{"formula": "hexagonal Mo6Mn6P7", "sg": "P-6", "xc": "r²SCAN", "maximum local magnetic moment [Bohr magnetons]": 3.63, "magnetic polarization J [T]": 0.05, "abs(P(EF)) [%]": 24, "energy of the lowest non-ferromagnetic order relative to the ferromagnetic state [meV per magnetic atom]": -41}
{"formula": "YNb4Mn2Fe6", "sg": "P6/mmm", "xc": "r²SCAN", "remark": "the magnetic order is undecided", "maximum local magnetic moment [Bohr magnetons]": 3.34, "magnetic polarization J [T]": 0.00, "abs(P(EF)) [%]": 0.0, "energy of the lowest non-ferromagnetic order relative to the ferromagnetic state [meV per magnetic atom]": -38}
{"formula": "tetragonal Sr3VO5", "sg": "P4/mmm", "xc": "r2SCAN+U", "remark": "the magnetic order is undecided", "maximum local magnetic moment [Bohr magnetons]": 0.81, "magnetic polarization J [T]": 0.09, "abs(P(EF)) [%]": 100, "energy of the lowest non-ferromagnetic order relative to the ferromagnetic state [meV per magnetic atom]": 0.0}
{"formula": "rhombohedral NiFeO3", "sg": "R32", "xc": "r2SCAN+rVV10", "maximum local magnetic moment [Bohr magnetons]": 3.19, "magnetic polarization J [T]": 0.00, "abs(P(EF)) [%]": 0.0}
{"formula": "Heusler Co2NbSn", "experimental value": "saturation moment per atom 0.13 μB (L2_1)", "xc": "r2SCAN+rVV10", "maximum local magnetic moment [Bohr magnetons]": 1.44, "magnetic polarization J [T]": 0.60, "abs(P(EF)) [%]": 92, "energy of the lowest non-ferromagnetic order relative to the ferromagnetic state [meV per magnetic atom]": 83}
{"formula": "tetragonal Li2Ni5Ga", "sg": "I4/mmm", "xc": "PBE", "maximum local magnetic moment [Bohr magnetons]": 0.15, "magnetic polarization J [T]": 0.07, "abs(P(EF)) [%]": 5}
{"formula": "cubic Mn2CoPt", "sg": "Fm-3m", "xc": "r²SCAN", "maximum local magnetic moment [Bohr magnetons]": 3.62, "magnetic polarization J [T]": 1.96, "abs(P(EF)) [%]": 66, "energy of the lowest non-ferromagnetic order relative to the ferromagnetic state [meV per magnetic atom]": 69}
{"formula": "rhombohedral YFe2O4", "sg": "R-3m", "xc": "r²SCAN", "maximum local magnetic moment [Bohr magnetons]": 3.55, "magnetic polarization J [T]": 0.00, "abs(P(EF)) [%]": 0.0}